Computed values

SrPd4Ge [C2/m] by DFT (r2SCAN) → states at the Fermi level 0.51 per eV per atom
Cm2O2S [P-3m1] by hybrid DFT (HSE06) → calculated band gap 3.8 eV